Calculated properties

According to r2SCAN, trigonal Sc8InSeS11 [No. 164] has a cell volume per atom of 24.2 Å3/atom.